* ordered Na1.5Li0.5SrSe2 [Cm, no. 8]: r²SCAN density 3.514 g/cm³, mean distance to the nearest neighbour 2.840 Å, lattice constant a 16.96 Å, lattice constant b 4.535 Å, lattice constant c 7.864 Å, β of the conventional cell 117.6 °
* Ir4Sb3AsTe4 [Cm, no. 8]: PBEsol density 10.72 g/cm³, mean distance to the nearest neighbour 2.581 Å, lattice constant a 10.42 Å, lattice constant b 8.051 Å, lattice constant c 8.159 Å, β of the conventional cell 128.9 °
* zinc hafnium oxide Zn2HfO4 [Cmmm, no. 65]: HSE06 density 7.408 g/cm³, mean distance to the nearest neighbour 1.972 Å, lattice constant a 5.756 Å, lattice constant b 8.999 Å, lattice constant c 3.231 Å, mean distance from the Hf site to its 6 nearest neighbours 2.103 Å
* ordered GaAs0.5Sb0.5 [Pmm2, no. 25]: r²SCAN density 5.431 g/cm³, mean distance to the nearest neighbour 2.515 Å, lattice constant a 4.179 Å, lattice constant b 12.57 Å, lattice constant c 5.870 Å, mean distance from the Ga site to its 4 nearest neighbours 2.558 Å
* Nb-Mo-Ir-Ga compound Nb2Mo4IrGa [Pm, no. 6]: r²SCAN density 10.91 g/cm³, mean distance to the nearest neighbour 2.573 Å, lattice constant a 5.003 Å, lattice constant b 5.010 Å, lattice constant c 5.049 Å, β of the conventional cell 90.54 °
* ordered BiSI0.5Cl0.5 [Pm, no. 6]: r2SCAN+D3(BJ) density 5.724 g/cm³, mean distance to the nearest neighbour 2.836 Å, mean distance from Cl to its 3 nearest neighbours 2.923 Å, mean distance from I to its 3 nearest neighbours 3.222 Å
* GeS2 [Ibam, no. 72]: r2SCAN+D3(BJ) density 2.949 g/cm³, mean distance to the nearest neighbour 2.226 Å, lattice constant a 5.910 Å, lattice constant b 8.909 Å, lattice constant c 5.850 Å, mean distance from the Ge site to its 4 nearest neighbours 2.226 Å; vs experiment: GeS2 (orthorhombic, Fdd2): density = 2.94 g/cm³ (single crystal)
* Li-Y-Rh-Bi compound LiYRhBi [F-43m, no. 216]: r²SCAN density 8.835 g/cm³, mean distance to the nearest neighbour 2.920 Å, lattice constant a 6.743 Å, mean distance from the Bi site to its 8 nearest neighbours 2.920 Å
* ScYN2 [Pmmn]: r²SCAN density 5.135 g/cm³, mean distance to the nearest neighbour 2.305 Å, lattice constant a 3.318 Å, lattice constant b 4.736 Å, lattice constant c 6.663 Å, mean distance from the Y site to its 6 nearest neighbours 2.397 Å
* Ni-Pd-Co compound NiPd3Co4 [C222, no. 21]: r²SCAN density 10.14 g/cm³, mean distance to the nearest neighbour 2.567 Å, lattice constant a 5.319 Å, lattice constant b 7.072 Å, lattice constant c 5.341 Å, mean distance from the Pd site to its 12 nearest neighbours 2.617 Å
* Sc-Ni compound ScNi5 [Cmmm, no. 65]: r²SCAN density 7.932 g/cm³, mean distance to the nearest neighbour 2.473 Å, lattice constant a 3.612 Å, lattice constant b 10.85 Å, lattice constant c 3.616 Å, mean distance from the Sc site to its 12 nearest neighbours 2.594 Å
* cesium rubidium aluminum fluoride Cs2RbAlF6 [Fm-3m, no. 225]: PBEsol density 4.485 g/cm³, mean distance to the nearest neighbour 2.189 Å, lattice constant a 9.000 Å, mean distance from the Al site to its 6 nearest neighbours 1.829 Å
* ordered In0.75Al0.25Sb0.25As0.75 [Amm2, no. 38]: r²SCAN density 5.208 g/cm³, mean distance to the nearest neighbour 2.577 Å, lattice constant a 4.337 Å, lattice constant b 8.632 Å, lattice constant c 12.23 Å, mean distance from the Al site to its 4 nearest neighbours 2.567 Å
* A15 SnV3, +0.5% biaxial strain in the (001) plane: r²SCAN density 7.463 g/cm³, mean distance to the nearest neighbour 2.532 Å, shortest distance from Sn to its first shell of neighbours 2.756 Å, longest distance from Sn to its first shell of neighbours 2.768 Å, strain normal to the (001) plane -0.470 %
* Hg6S2SeTe3 [P3m1]: r²SCAN density 7.660 g/cm³, mean distance to the nearest neighbour 2.677 Å, lattice constant a 4.452 Å, lattice constant c 21.84 Å, mean distance from the Hg site to its 4 nearest neighbours 2.732 Å
* kesterite ZnCu2SiS4 [I-4, no. 82]: r²SCAN density 4.041 g/cm³, mean distance to the nearest neighbour 2.209 Å, lattice constant a 5.262 Å, lattice constant c 10.35 Å, mean distance from the Si site to its 4 nearest neighbours 2.151 Å; vs experiment: ZnCu2SiS4 (orthorhombic, Pmn21): density = 3.94 g/cm³
* ordered Sn0.4Si0.1Ge0.5 [R3m, no. 160]: r²SCAN density 5.278 g/cm³, mean distance to the nearest neighbour 2.538 Å, lattice constant a 4.254 Å, lattice constant c 52.16 Å, mean distance from Si to its 4 nearest neighbours 2.514 Å, mean distance from Ge to its 4 nearest neighbours 2.588 Å
* TaZrHf2Se2Te6 [P1, no. 1]: r2SCAN+D3(BJ) density 7.531 g/cm³, mean distance to the nearest neighbour 2.736 Å, lattice constant a 7.670 Å, lattice constant b 7.672 Å, lattice constant c 7.719 Å, mean distance from Zr to its 6 nearest neighbours 2.826 Å
* CaZnAsN [P4/nmm]: r²SCAN density 4.693 g/cm³, mean distance to the nearest neighbour 2.105 Å, lattice constant a 3.914 Å, lattice constant c 8.981 Å, mean distance from the Zn site to its 8 nearest neighbours 2.630 Å
* Sr-Ag-Ni-Zn compound SrAgNiZn [R3m, no. 160]: r²SCAN density 6.023 g/cm³, mean distance to the nearest neighbour 2.653 Å, lattice constant a 4.390 Å, lattice constant c 15.83 Å, mean distance from the Ag site to its 6 nearest neighbours 2.565 Å
* Ca-Zn-Ag-Ga compound CaZnAgGa [F-43m, no. 216]: r²SCAN density 6.096 g/cm³, mean distance to the nearest neighbour 2.925 Å, lattice constant a 6.756 Å, mean distance from the Zn site to its 8 nearest neighbours 2.925 Å
* TiMoCo6 [P4/mmm]: PBEsol density 9.361 g/cm³, mean distance to the nearest neighbour 2.488 Å, lattice constant a 3.534 Å, lattice constant c 7.064 Å, mean distance from the Co site to its 12 nearest neighbours 2.499 Å
* Pt-Mg compound Pt3Mg [Cmmm, no. 65]: r²SCAN density 16.59 g/cm³, mean distance to the nearest neighbour 2.762 Å, lattice constant a 5.623 Å, lattice constant b 7.616 Å, lattice constant c 2.849 Å, mean distance from the Mg site to its 12 nearest neighbours 2.785 Å
* titanium vanadium boride TiVB4 [P6/mmm, no. 191], 1 + 1 superlattice: r²SCAN density 4.841 g/cm³, mean distance to the nearest neighbour 1.934 Å, lattice constant a 3.004 Å, lattice constant c 6.235 Å, mean distance from Ti to its 12 nearest neighbours 2.360 Å, mean distance from V to its 12 nearest neighbours 2.304 Å